Calculated properties

r²SCAN with HSE06 band edges gives interstitial Co in B4C in Cm (remark: a lower state may be missing) a most positive stable charge of 2 e and a lowest stable charge state of -1 e. r²SCAN with HSE06 band edges gives H on O's site in ceria (CeO2) in Fm-3m (remark: a charge may not be stable; a further charge may be stable; this method missed its lab check) a most positive stable charge of 3 e and a lowest stable charge state of 1 e. HSE06 predicts that F(O) in zircon-type hafnium(IV) silicate (remark: this method missed its lab check) has a most positive stable charge of 1 e and a lowest stable charge state of -1 e. r²SCAN with HSE06 band edges gives Na(Si) in 4H-carborundum (site 2a, first coordination shell 4 × C, average site–C distance 1.88 Å) (remark: a further charge may be stable) a most positive stable charge of 1 e and a lowest stable charge state of -3 e.